Simulation summary

Task: estimate the r2SCAN+rVV10 result for Ce-substituted Hf₀.₅Zr₀.₅O₂ (monoclinic, P21/c) with a Ce cation fraction of 6.25% (Hf₁₅Zr₁₅Ce₂O₆₄ SQS supercell, one configuration, matched to the polar phase's (001) plane at 0% biaxial strain, own lowest-energy orientation).
Answer: mean Born effective charge of Ce 5.51 e, mean Born effective charge of Hf 5.22 e, mean Born effective charge of Zr 5.28 e and mean Born effective charge of O -2.63 e